Simulation summary

We ran r²SCAN on Sc2NbAlB8 (space group P6/mmm) and found that its colour CIELAB (L*) is 80, its colour CIELAB (a*) is -4, its colour CIELAB (b*) is 9 and its colour CIELAB (C*) is 10.

When Y3Zr2NbN6 (space group C2/m) is calculated with r²SCAN, the reflectance (450 nm) is 17 %, the reflectance (550 nm) is 59 %, the reflectance (633 nm) is 74 % and the reflectance (650 nm) is 75 %.

We ran r²SCAN on Ca6Mg5Ag (space group Cmmm) and found that its colour CIELAB (L*) is 81, its colour CIELAB (a*) is -1, its colour CIELAB (b*) is 1 and its colour CIELAB (C*) is 2.

We ran r²SCAN on La6MgFe2 (space group Immm) and found that its volume is 30.8 Å³ per atom.

When RhCu6Au (space group P4/mmm) is calculated with r²SCAN, the states at the Fermi level per eV per atom of its element (Rh 4d) is 1.00, the states at the Fermi level per eV per atom of its element (Cu 3d) is 0.18 and the states at the Fermi level per eV per atom of its element (Au 5d) is 0.054.

When Cs2Li2GeO4 (space group P-1) is calculated with r²SCAN, the electron density of states mass is 0.43 m_e, the effective density of conduction states at 300 K is 7.1e+18 per cm³, the distance to the next conduction band is 1.10 eV, the hole mass is 5.7 m_e, the hole density of states mass is 6.9 m_e and the effective density of valence states at 300 K is 4.6e+20 per cm³.

When Hf3Ta3N (space group Fd-3m) is calculated with r²SCAN, the mean Bader charge (Hf) is 1.26 e, the mean Bader charge (Ta) is -0.62 e and the mean Bader charge (N) is -1.92 e.

We ran r²SCAN on La2ZnGe3 (space group Fmmm) and found that its mean Bader charge (La) is 1.42 e, its mean Bader charge (Zn) is -0.29 e and its mean Bader charge (Ge) is -0.85 e.

When ScCrTe4 (space group Imma) is calculated with r2SCAN+rVV10, the largest spin moment within a sphere is 3.05 μB and the best other order less best altermagnet is -60 meV per magnetic atom.

We ran r²SCAN on monoclinic Pm2O3 and found that its bulk modulus is 138 GPa.

We ran r2SCAN+rVV10 shifted to the HSE06 gap on Cs2ThBr4Cl2 (space group C2/m) and found that its refractive index at long wavelengths is 1.78, its electronic permittivity is 3.18, its refractive index at 589 nm is 1.82, its birefringence at long wavelengths is 0.027, its birefringence at 589 nm is 0.032 and its Abbe number is 33.

When BaRhGa4 (space group Pmma) is calculated with r²SCAN, the unscreened plasma energy of free electrons is 3.92 eV, the least unscreened plasma energy over polarisations is 3.24 eV, the lowest plasmon is 12.68 eV, the sunlight absorbed by an opaque piece is 44 %, the daylight through a 10 nm film is 24 % and the width of hyperbolic range is 0.00 eV.